[r2SCAN+rVV10] 2D NbOClBr (NbOI2 prototype), Cl top / Br bottom, concerted switching of the whole cell at fixed lattice vectors, s the path length through all atomic coordinates (remark: not checked against measurements): δM along the M–O chain axis at s = 0.04 Å = 0.11 Å, δM along the M–O chain axis at s = 0.09 Å = 0.08 Å, δM along the M–O chain axis at s = 0.14 Å = 0.05 Å, δM along the M–O chain axis at s = 0.19 Å = 0.02 Å, δM along the M–O chain axis at s = 0.25 Å = 0.00 Å